{"compound": "YAg2Zn2 intermetallic", "space_group": "I4/mmm, tetragonal", "system": "-1.2% (110) biaxial strain", "method": "GGA-PBEsol", "DOS within ~0.2 eV of E_F [states/eV per atom]": 0.534, "total energy per atom referenced to zero strain [meV per atom]": 2.775, "direction-averaged in-plane stress σ_ip (positive for tension) [GPa]": -2.087}
{"compound": "Mg2ZrLi intermetallic", "space_group": "P4/mmm, tetragonal", "method": "LDA", "DOS within ~0.2 eV of E_F [states/eV per atom]": 0.740, "average Fermi velocity [10⁵ m/s]": 4.256}
{"compound": "zirconium vanadium carbide (ZrV2C)", "space_group": "P63/mmc, hexagonal", "method": "LDA", "DOS within ~0.2 eV of E_F [states/eV per atom]": 1.353}
{"compound": "BaPd2Sn intermetallic", "space_group": "R-3m, rhombohedral", "system": "lattice fixed to that of BaRh2Sn", "method": "HSE", "DOS within ~0.2 eV of E_F [states/eV per atom]": 0.524, "average Fermi velocity [10⁵ m/s]": 6.441}